Simulation summary

Task: estimate the DFT (PBEsol) result for Mg3NiO4 (Pm-3m).
Answer: net magnetization 0.00 μ_B/atom